Mg2PdO4 (Cmmm, No. 65) by PBEsol+DMFT -> largest screened d-shell local moment in the paramagnetic phase 0.029 Bohr magnetons, max. instantaneous d moment 1.096 Bohr magnetons